Calculated properties

## SiH$_3$SiH$_2$* dissociation into SiH$_3$* and SiH$_2$* on Mo(321)
harmonic transition-state theory on RPBE//rev-vdW-DF2 results
remark: the barrier may be far too high, as the path may not begin at the reactant's lowest pose
log10 of the site-normalized backward rate constant in s⁻¹ at unit coverages, 300 °C: -3.4